{"formula": "NiSi", "sg": "Pnma", "case": "free-standing 0.84 nm thick (001) film, 12 atomic layers, both faces Si-terminated and cut 0.59 Å above the next Ni layer, with 5.9 O atoms/nm² adsorbed in an ordered layer on the top face, 300 K, current along [100]", "xc": "PBEsol on rescaled r²SCAN geometries", "remark": "not checked against measurements", "ballistic conductance per unit width [G₀/nm]": 4.82, "area-normalized ballistic conductance [×10¹⁵ S/m²]": 0.448, "bulk-normalized ballistic conductance per area": 0.685, "relative conductivity σ/σ_bulk (constant-τ approximation, same τ for both)": 0.409}
{"formula": "TiN", "sg": "Fm-3m", "case": "free-standing 1.8 nm thick (110) film, 12 monolayers, 300 K, transport along [001]", "xc": "r²SCAN", "remark": "not checked against measurements; magnetic here, unlike the bulk, perhaps spuriously; functionals differ widely on its moments", "ballistic conductance per unit width at E − EF = -0.2 eV [G₀/nm]": 21.1, "ballistic conductance per unit width at E − EF = -0.1 eV [G₀/nm]": 21.8, "ballistic conductance per unit width at E − EF = +0.1 eV [G₀/nm]": 23.5, "ballistic conductance per unit width at E − EF = +0.2 eV [G₀/nm]": 24.3}
{"formula": "MoP", "sg": "P-6m2", "case": "free-standing 0.49 nm thick (11-20) film, 3 monolayers, 300 K, transport along [0001]", "xc": "PBEsol on rescaled r²SCAN geometries", "remark": "not checked against measurements", "ballistic conductance per unit width [G₀/nm]": 1.92, "area-normalized ballistic conductance [×10¹⁵ S/m²]": 0.308, "bulk-normalized ballistic conductance per area": 0.407, "relative conductivity σ/σ_bulk (constant-τ approximation, same τ for both)": 0.269}
{"formula": "Rh", "sg": "Fm-3m", "case": "free-standing 1.33 nm thick (100) film, 7 monolayers, 300 K, transport along [011]", "xc": "r²SCAN", "remark": "not checked against measurements", "ballistic conductance per unit width at E − EF = -0.2 eV [G₀/nm]": 32.5, "ballistic conductance per unit width at E − EF = -0.1 eV [G₀/nm]": 31.3, "ballistic conductance per unit width at E − EF = +0.1 eV [G₀/nm]": 30.6, "ballistic conductance per unit width at E − EF = +0.2 eV [G₀/nm]": 31.3}
{"formula": "MoSi2", "sg": "I4/mmm", "case": "free-standing 0.78 nm thick (001) film, 6 atomic planes, both sides ending in Si 1.29 Å above the adjacent Mo plane as cut, ordered Cl overlayer adsorbed on the upper side at 9.7 atoms nm⁻², current in the [110] direction at 300 K", "xc": "RPBE on rescaled r²SCAN geometries", "remark": "not checked against measurements; the adsorbed atoms are so close that they probably repel and overlap", "ballistic conductance per unit width [G₀/nm]": 6.03, "area-normalized ballistic conductance [×10¹⁵ S/m²]": 0.592, "bulk-normalized ballistic conductance per area": 5.11, "relative conductivity σ/σ_bulk (constant-τ approximation, same τ for both)": 3.26}
{"formula": "Au", "sg": "Fm-3m", "case": "free-standing 0.44 nm thick (110) film, 3 monolayers, 300 K, transport along [1-10]", "xc": "r²SCAN", "remark": "not checked against measurements", "ballistic conductance per unit width at E − EF = -0.2 eV [G₀/nm]": 5.48, "ballistic conductance per unit width at E − EF = -0.1 eV [G₀/nm]": 5.58, "ballistic conductance per unit width at E − EF = +0.1 eV [G₀/nm]": 5.76, "ballistic conductance per unit width at E − EF = +0.2 eV [G₀/nm]": 5.85}
{"formula": "CoSi2", "sg": "Fm-3m", "case": "free-standing 0.61 nm thick (111) film, 6 atomic planes, both sides ending in Si 0.77 Å above the adjacent Co plane as cut, ordered O overlayer adsorbed on the upper side at 8.2 atoms nm⁻², current in the [1-21] direction at 300 K", "xc": "r²SCAN", "remark": "not checked against measurements", "ballistic conductance per unit width [G₀/nm]": 6.95, "area-normalized ballistic conductance [×10¹⁵ S/m²]": 0.878, "bulk-normalized ballistic conductance per area": 1.08, "relative conductivity σ/σ_bulk (constant-τ approximation, same τ for both)": 0.692, "ballistic conductance ratio G/G_clean (same crystallographic direction)": 0.847}
{"formula": "Al2Cu", "sg": "I4/mcm", "case": "free-standing 1.87 nm thick (101) film, 30-atomic-layer slab, both surfaces Al-terminated, unrelaxed spacing of 0.34 Å to the subsurface Cu layer, T = 300 K, transport along [010]", "xc": "RPBE on rescaled r²SCAN geometries", "remark": "not checked against measurements", "ballistic conductance per unit width at E − EF = -0.2 eV [G₀/nm]": 14.7, "ballistic conductance per unit width at E − EF = -0.1 eV [G₀/nm]": 15.4, "ballistic conductance per unit width at E − EF = +0.1 eV [G₀/nm]": 13.9, "ballistic conductance per unit width at E − EF = +0.2 eV [G₀/nm]": 15.1}
{"formula": "ScAl3", "sg": "Pm-3m", "case": "free-standing 0.71 nm thick (111) film, 3 atomic planes, ordered array of 3.5 H adatoms per nm² on the upper surface, at 300 K, current flow in the [10-1] direction", "xc": "r²SCAN", "remark": "not checked against measurements", "ballistic conductance per unit width at E − EF = -0.2 eV [G₀/nm]": 3.94, "ballistic conductance per unit width at E − EF = -0.1 eV [G₀/nm]": 3.31, "ballistic conductance per unit width at E − EF = +0.1 eV [G₀/nm]": 3.28, "ballistic conductance per unit width at E − EF = +0.2 eV [G₀/nm]": 4.30}
{"formula": "NiAl", "sg": "Pm-3m", "case": "free-standing 1.21 nm thick (110) film, 6 atomic layers, 300 K, current along [001]", "xc": "PBEsol on rescaled r²SCAN geometries", "remark": "not checked against measurements", "ballistic conductance per unit width [G₀/nm]": 15.7, "area-normalized ballistic conductance [×10¹⁵ S/m²]": 1.00, "bulk-normalized ballistic conductance per area": 1.01, "relative conductivity σ/σ_bulk (constant-τ approximation, same τ for both)": 0.859}
{"formula": "TaP", "sg": "I41md", "case": "free-standing 0.5 nm thick (100) film, 3 atomic layers, 300 K, current along [010]", "xc": "r²SCAN", "remark": "not checked against measurements; magnetic here, unlike the bulk, perhaps spuriously", "ballistic conductance per unit width at E − EF = -0.2 eV [G₀/nm]": 3.39, "ballistic conductance per unit width at E − EF = -0.1 eV [G₀/nm]": 3.30, "ballistic conductance per unit width at E − EF = +0.1 eV [G₀/nm]": 2.24, "ballistic conductance per unit width at E − EF = +0.2 eV [G₀/nm]": 2.92}
{"formula": "AlRu", "sg": "Pm-3m", "case": "free-standing 1.05 nm thick (110) film, 5 atomic planes, ordered array of 7.9 N adatoms per nm² on the upper surface, at 300 K, current flow in the [001] direction", "xc": "r²SCAN", "remark": "not checked against measurements; magnetic here, unlike the bulk, perhaps spuriously; functionals differ widely on its moments", "ballistic conductance per unit width at E − EF = -0.2 eV [G₀/nm]": 12.4, "ballistic conductance per unit width at E − EF = -0.1 eV [G₀/nm]": 12.9, "ballistic conductance per unit width at E − EF = +0.1 eV [G₀/nm]": 11.1, "ballistic conductance per unit width at E − EF = +0.2 eV [G₀/nm]": 9.47}
{"formula": "Cu", "sg": "Fm-3m", "case": "free-standing 0.72 nm thick (100) film, 4 atomic layers, with 7.8 F atoms/nm² adsorbed in an ordered layer on the top face, 300 K, current along [001]", "xc": "PBEsol on rescaled r²SCAN geometries", "remark": "not checked against measurements", "ballistic conductance per unit width at E − EF = -0.2 eV [G₀/nm]": 6.95, "ballistic conductance per unit width at E − EF = -0.1 eV [G₀/nm]": 6.72, "ballistic conductance per unit width at E − EF = +0.1 eV [G₀/nm]": 5.25, "ballistic conductance per unit width at E − EF = +0.2 eV [G₀/nm]": 4.83}
{"formula": "Ir", "sg": "Fm-3m", "case": "free-standing 1.78 nm thick (111) film, 8 atomic planes, ordered array of 7.8 F adatoms per nm² on the upper surface, at 300 K, current flow in the [1-21] direction", "xc": "r²SCAN", "remark": "not checked against measurements", "ballistic conductance per unit width at E − EF = -0.2 eV [G₀/nm]": 35.6, "ballistic conductance per unit width at E − EF = -0.1 eV [G₀/nm]": 35.0, "ballistic conductance per unit width at E − EF = +0.1 eV [G₀/nm]": 34.0, "ballistic conductance per unit width at E − EF = +0.2 eV [G₀/nm]": 34.8}
{"formula": "NbP", "sg": "I41md", "case": "free-standing 0.66 nm thick (112) film, 6 atomic layers, unlike faces with the top one Nb-terminated, 300 K, current along [11-1]", "xc": "r²SCAN", "remark": "not checked against measurements; magnetic here, unlike the bulk, perhaps spuriously; functionals differ widely on its moments", "ballistic conductance per unit width [G₀/nm]": 1.29, "area-normalized ballistic conductance [×10¹⁵ S/m²]": 0.152, "bulk-normalized ballistic conductance per area": 4.30, "relative conductivity σ/σ_bulk (constant-τ approximation, same τ for both)": 2.45, "majority-spin fraction of the ballistic conductance [%]": 57}
{"formula": "NbAs", "sg": "I41md", "case": "free-standing 1.77 nm thick (001) film, 12 atomic planes, different top and bottom terminations (top: Nb), 300 K, current flow in the better-conducting in-plane ⟨100⟩ direction", "xc": "r²SCAN", "remark": "not checked against measurements; magnetic here, unlike the bulk, perhaps spuriously", "ballistic conductance per unit width [G₀/nm]": 5.24, "area-normalized ballistic conductance [×10¹⁵ S/m²]": 0.229, "bulk-normalized ballistic conductance per area": 4.55, "relative conductivity σ/σ_bulk (constant-τ approximation, same τ for both)": 3.62, "majority-spin fraction of the ballistic conductance [%]": 50}
{"formula": "Nb", "sg": "Im-3m", "case": "free-standing 0.94 nm thick (110) film, 4 monolayers, 300 K, transport along [1-1-1]", "xc": "RPBE on rescaled r²SCAN geometries", "remark": "not checked against measurements", "ballistic conductance per unit width at E − EF = -0.2 eV [G₀/nm]": 18.8, "ballistic conductance per unit width at E − EF = -0.1 eV [G₀/nm]": 17.8, "ballistic conductance per unit width at E − EF = +0.1 eV [G₀/nm]": 15.0, "ballistic conductance per unit width at E − EF = +0.2 eV [G₀/nm]": 14.2}
{"formula": "Mo", "sg": "Im-3m", "case": "free-standing 1.78 nm thick (110) film, 8 atomic planes, ordered array of 7.1 F adatoms per nm² on the upper surface, at 300 K, current flow in the [1-1-1] direction", "xc": "PBEsol on rescaled r²SCAN geometries", "remark": "not checked against measurements", "ballistic conductance per unit width [G₀/nm]": 25.0, "area-normalized ballistic conductance [×10¹⁵ S/m²]": 1.09, "bulk-normalized ballistic conductance per area": 0.848, "relative conductivity σ/σ_bulk (constant-τ approximation, same τ for both)": 0.621, "ballistic conductance ratio G/G_clean (same crystallographic direction)": 0.792}
{"formula": "Mo2N", "sg": "I41/amd", "case": "free-standing 0.64 nm thick (100) film, 3 atomic layers, 300 K, current along [010]", "xc": "r²SCAN", "remark": "not checked against measurements", "ballistic conductance per unit width [G₀/nm]": 5.79, "area-normalized ballistic conductance [×10¹⁵ S/m²]": 0.702, "bulk-normalized ballistic conductance per area": 0.762, "relative conductivity σ/σ_bulk (constant-τ approximation, same τ for both)": 0.790}
{"formula": "RuSi", "sg": "Pm-3m", "case": "free-standing 0.42 nm thick (111) film, conduction along [1-21] at 300 K, 5 layers of atoms, each face ending in silicon", "xc": "PBEsol + non-self-consistent spin-orbit coupling on rescaled r²SCAN geometries", "remark": "not checked against measurements", "ballistic conductance per unit width [G₀/nm]": 4.87, "area-normalized ballistic conductance [×10¹⁵ S/m²]": 0.898, "bulk-normalized ballistic conductance per area": 2.07, "relative conductivity σ/σ_bulk (constant-τ approximation, same τ for both)": 1.30}
{"formula": "WSi2", "sg": "I4/mmm", "case": "free-standing 0.23 nm thick (110) film, 1 monolayer, 300 K, transport along [1-1-1]", "xc": "r²SCAN", "remark": "not checked against measurements; magnetic here, unlike the bulk, perhaps spuriously", "ballistic conductance per unit width [G₀/nm]": 4.95, "area-normalized ballistic conductance [×10¹⁵ S/m²]": 1.69, "bulk-normalized ballistic conductance per area": 11.1, "relative conductivity σ/σ_bulk (constant-τ approximation, same τ for both)": 12.9, "majority-spin fraction of the ballistic conductance [%]": 41}
{"formula": "Co", "sg": "Fm-3m", "case": "free-standing 1.21 nm thick (100) film, 7 monolayers, 300 K, transport along [011]", "xc": "RPBE on rescaled PBEsol geometries", "remark": "not checked against measurements", "ballistic conductance per unit width at E − EF = -0.2 eV [G₀/nm]": 22.2, "ballistic conductance per unit width at E − EF = -0.1 eV [G₀/nm]": 22.0, "ballistic conductance per unit width at E − EF = +0.1 eV [G₀/nm]": 21.7, "ballistic conductance per unit width at E − EF = +0.2 eV [G₀/nm]": 22.6}
{"formula": "WC", "sg": "P-6m2", "case": "free-standing 0.71 nm thick (0001) film, conduction along [1-100] at 300 K, 5 layers of atoms, each face ending in tungsten", "xc": "PBEsol + non-self-consistent spin-orbit coupling on rescaled r²SCAN geometries", "remark": "not checked against measurements", "ballistic conductance per unit width [G₀/nm]": 6.14, "area-normalized ballistic conductance [×10¹⁵ S/m²]": 0.673, "bulk-normalized ballistic conductance per area": 2.26, "relative conductivity σ/σ_bulk (constant-τ approximation, same τ for both)": 2.12}
{"formula": "Ag", "sg": "Fm-3m", "case": "free-standing 0.95 nm thick (111) film, 4 atomic layers, 300 K, current along [1-21]", "xc": "RPBE on rescaled r²SCAN geometries", "remark": "not checked against measurements", "ballistic conductance per unit width at E − EF = -0.2 eV [G₀/nm]": 10.3, "ballistic conductance per unit width at E − EF = -0.1 eV [G₀/nm]": 10.4, "ballistic conductance per unit width at E − EF = +0.1 eV [G₀/nm]": 10.8, "ballistic conductance per unit width at E − EF = +0.2 eV [G₀/nm]": 10.8}
{"formula": "W", "sg": "Im-3m", "case": "free-standing 3.02 nm thick (111) film, 33 monolayers, 300 K, transport along [10-1]", "xc": "r²SCAN", "remark": "not checked against measurements", "ballistic conductance per unit width at E − EF = -0.2 eV [G₀/nm]": 17.4, "ballistic conductance per unit width at E − EF = -0.1 eV [G₀/nm]": 17.7, "ballistic conductance per unit width at E − EF = +0.1 eV [G₀/nm]": 16.4, "ballistic conductance per unit width at E − EF = +0.2 eV [G₀/nm]": 17.2}
{"formula": "Al", "sg": "Fm-3m", "case": "free-standing 5.07 nm thick (111) film, 22 monolayers, 300 K, transport along [10-1]", "xc": "PBEsol on rescaled r²SCAN geometries", "remark": "not checked against measurements", "ballistic conductance per unit width at E − EF = -0.2 eV [G₀/nm]": 76.8, "ballistic conductance per unit width at E − EF = -0.1 eV [G₀/nm]": 77.2, "ballistic conductance per unit width at E − EF = +0.1 eV [G₀/nm]": 78.1, "ballistic conductance per unit width at E − EF = +0.2 eV [G₀/nm]": 79.2}
{"formula": "RhAl", "sg": "Pm-3m", "case": "free-standing 1.8 nm thick (111) film, 21 atomic layers, both faces Al-terminated, 300 K, current along [1-21]", "xc": "PBEsol + non-self-consistent spin-orbit coupling on rescaled r²SCAN geometries", "remark": "not checked against measurements", "ballistic conductance per unit width at E − EF = -0.2 eV [G₀/nm]": 9.95, "ballistic conductance per unit width at E − EF = -0.1 eV [G₀/nm]": 10.3, "ballistic conductance per unit width at E − EF = +0.1 eV [G₀/nm]": 10.3, "ballistic conductance per unit width at E − EF = +0.2 eV [G₀/nm]": 9.22}
{"formula": "Pt", "sg": "Fm-3m", "case": "free-standing 0.68 nm thick (111) film, 3 monolayers, 300 K, transport along [10-1]", "xc": "GGA-PBEsol", "remark": "not checked against measurements", "ballistic conductance per unit width [G₀/nm]": 16.9, "area-normalized ballistic conductance [×10¹⁵ S/m²]": 1.93, "bulk-normalized ballistic conductance per area": 0.901, "relative conductivity σ/σ_bulk (constant-τ approximation, same τ for both)": 0.725}
{"formula": "Os", "sg": "P63/mmc", "case": "free-standing 1.78 nm thick (11-20) film, 13 monolayers, 300 K, transport along [0001]", "xc": "PBEsol on rescaled r²SCAN geometries", "remark": "not checked against measurements; the relaxation wasn't fully converged; functionals differ widely on its moments", "ballistic conductance per unit width [G₀/nm]": 22.4, "area-normalized ballistic conductance [×10¹⁵ S/m²]": 0.979, "bulk-normalized ballistic conductance per area": 0.678, "relative conductivity σ/σ_bulk (constant-τ approximation, same τ for both)": 0.396}
{"formula": "CoAl", "sg": "Pm-3m", "case": "free-standing 1.87 nm thick (111) film, 23 atomic layers, both faces Al-terminated, 300 K, current along [1-21]", "xc": "GGA-PBEsol", "remark": "not checked against measurements", "ballistic conductance per unit width at E − EF = -0.2 eV [G₀/nm]": 11.6, "ballistic conductance per unit width at E − EF = -0.1 eV [G₀/nm]": 11.4, "ballistic conductance per unit width at E − EF = +0.1 eV [G₀/nm]": 11.4, "ballistic conductance per unit width at E − EF = +0.2 eV [G₀/nm]": 10.8}